Simulation summary

Sn2Cu2Ca [No. 12], -1.5% [001] uniaxial strain by DFT (LDA) => theoretical band gap 0.0 eV
AuKS [No. 62] by B3PW91 => theoretical band gap 3.4 eV
Ca4Sr2GeO8 [No. 139] by DFT-HSE06 => theoretical band gap 3.7 eV
ordered Mg0.4Hg0.2Zn0.4Te [No. 160], external pressure of 1 GPa by DFT-HSE06 => theoretical band gap 1.5 eV
CoLi2Ba2O2Se2 [No. 139] by DFT-HSE06 => theoretical band gap 0.0 eV
ordered Co5Si0.5Ge0.5 [No. 12] by v2-sregTM => theoretical band gap 0.0 eV
TaNa2SBr5 [No. 107] by DD-r2SCANH => theoretical band gap 3.9 eV
ZnAuAgSiTe4 [No. 82] by M06-HF => theoretical band gap 5.2 eV